Compound, Space group, Case, Theory, Remark, Result, experiment
intermetallic Mg6InSn, P-6m2, -, DFT (r2SCAN), -, mean atomic volume 22.2 Å³/atom, -
iron diantimonide, I4/mcm, -, HISS, -, net magnetization 0.97 Bohr magnetons per atom, -
Rh2Ni4In2BC, I4/mmm, -, r²SCAN+rVV10, -, N(E) within ~0.2 eV of EF 0.656 states/eV per atom, -
barium strontium zinc oxide (BaSr3Zn4O8), Pm, -, DFT (PBEsol), -, aggregate shear-wave velocity VS 2.940 km s⁻¹; Debye temperature from elastic constants 405.3 K, -
ruthenium rhodium lead oxide (RuRhPbO6), P312, at 8 GPa, PET-OMat-S (machine-learned potential), -, mean atomic volume 12.3 Å³/atom, -
Pt2Ge2TeS, P21, -, GAM, -, mixing enthalpy with respect to P213 PtGeTe and P213 PtGeS 51.86 meV per atom, -
high-pressure clinoenstatite (magnesium metasilicate), C2/c, at 8 GPa, hybrid DFT (HSE06), -, cell parameter a 9.210 Å; lattice parameter b 8.638 Å; cell length c 4.910 Å; mass per unit volume 3.485 g/cm3; mean distance to the closest neighbouring atom 1.682 Å; minimum first-shell distance around Mg 1.982 Å, "MgSiO3 (enstatite, Pbca) at ambient pressure: density = 3.2 g/cm³ (approximate value)"
magnesium selenide, R3m, -1.6% uniaxial strain along [1-100], DFT (PBEsol), without LO-TO splitting, highest optical phonon frequency at Γ 310 1/cm, -